Calculated properties

Q: What does TASK give for an O-vacancy center near the interface of a nitrided SiO₂ gate dielectric on polar-oriented 4H-SiC (defect 2.3 Å deep in amorphous SiO₂ from interface no. 2, nitridated SiO₂ on the C face of (000-1) 4H-SiC, at a site bound to 2 Si) (remark: one site in one model; a metastable level in HSE06; the same calculation in HSE06 missed its lab check)?
A: The +1/0 CTL referenced to the 4H-SiC VBM is 0.01 eV.

Task: estimate the r²SCAN result for a near-interface V_O at the 4H-SiC(0001)/Al₂O₃ interface (interface 1, 4H-SiC (0001) (Si face)/amorphous Al₂O₃, d = 4.8 Å into the Al₂O₃, site bonded to 4 Al atoms) (remark: one site in one model; a metastable level in HSE06; the same calculation in HSE06 missed its lab check).
Answer: +1/0 CTL referenced to the 4H-SiC VBM 1.12 eV